Calculated properties

| Formula | Symmetry | Method | Hole effective mass including the polaron correction [m0] |
|---|---|---|---|
| GeN4SnZn2 | #82 | r²SCAN | 1.4 |
| MgZn3Te4 | I-42m | r2SCAN+rVV10 and r2SCAN | 0.65 |